hydroxylated (001) face of monoclinic-phase HfO₂ bearing 7.6 bridging OH groups per square nanometer, C atom (in C11H24N3Zr; bonded to H and 2 C; one of 4 alike) of reacted ZrCp(NMe2)3 (turned into C11H24N3Zr (with H from the slab, on Hf and O)), coverage 0.95 per nm²
functional: r2SCAN ΔSCF on r2SCAN+rVV10 geometries
remark: its lab check passed, but had no case like this; other products may be lower
core-level C 1s binding energy (from the vacuum level of the adsorbate-free surface, calibrated to one measured line): 288.58 eV

amorphous SiO₂ after drying, with 1.4 free OH/nm² and exposed, strained Si centers, C atom (bonded to H, 2 C and Co; one of 5 alike) of intact adsorbed CoCp(CO)2, coverage 0.69 per nm²
functional: PBEsol ΔSCF on r2SCAN+rVV10 geometries
remark: its lab check passed, but had no case like this; one small patch, and a learned potential made the glass; the surface is metastable, as it has a lower form; at best metastable, as a reacted form is lower
core-level C 1s binding energy (from the vacuum level of the adsorbate-free surface, calibrated to one measured line): 291.77 eV